{"formula": "bare Cu(100) slab", "case": "one impact of a neutral 25 eV Ar atom, normal incidence, aim line 0.95 Å off one topmost Cu and 1.75 Å off a second topmost Cu, 0 K", "xc": "PBEsol molecular dynamics", "remark": "not checked against measurements; one trajectory, not a mean", "Ar kinetic energy after reflection [eV]": 2.89, "Ar energy retention on reflection [%]": 11.5}
{"formula": "hydroxylated monoclinic HfO2(-111) with 2.3 singly coordinated and 2.3 bridging OH per nm², after OH-for-Cl exchange at 4.6 per nm²", "case": "one impact of a neutral 25 eV Ar atom, polar angle 0°, aim 0.1 Å from highest Hf, trajectory clearing Cl at 1.2 Å above the top by 1.97 Å and Hf at 0.3 Å below the top by 0.10 Å, T_slab = 0 K", "xc": "r2SCAN molecular dynamics", "remark": "not checked against measurements; the total energy wasn't well conserved; one trajectory, not a mean", "Ar kinetic energy after reflection [eV]": 10.66, "Ar energy retention on reflection [%]": 42.6}
{"formula": "α-quartz SiO2(0001) bearing 9.7 nm⁻² geminal silanols, OH-to-F exchanged at 9.7 nm⁻²", "case": "one impact of a neutral 50 eV Ar atom, normal incidence, aim point 0.1 Å from the highest-lying Si, line–atom distances 0.91 Å (F, 1.3 Å above top) and 0.10 Å (Si, at top), 0 K slab", "xc": "r2SCAN molecular dynamics", "remark": "not checked against measurements; one trajectory, not a mean", "Ar kinetic energy after reflection [eV]": 0.79, "Ar energy retention on reflection [%]": 1.6, "polar exit angle θ_f of scattered Ar, measured from the normal [degrees]": 22, "angle between the incoming and outgoing velocity vectors of the reflected argon [degrees]": 158}
{"formula": "W(110) with 14.2 nm⁻² of F added to the clean surface", "case": "one impact of a neutral 25 eV Ar atom, incidence 0° from the normal, target 0.1 Å from the outermost atom, F, straight path 0.08 Å from F elevated 1.6 Å above the top and 1.37 Å from W at the top, T_slab = 0 K", "xc": "r2SCAN molecular dynamics", "remark": "not checked against measurements; one trajectory, not a mean", "Ar kinetic energy after reflection [eV]": 1.38, "Ar energy retention on reflection [%]": 5.5, "polar exit angle θ_f of scattered Ar, measured from the normal [degrees]": 40, "angle between the incoming and outgoing velocity vectors of the reflected argon [degrees]": 140}